First-principles data

Within DFT (r2SCAN), Sr2InIrO6 (P21/c) is found to have a Bader partial charge averaged over Sr sites of 1.63 e, a Bader partial charge averaged over In sites of 1.99 e, a Bader partial charge averaged over Ir sites of 2.05 e and a Bader partial charge averaged over O sites of -1.22 e.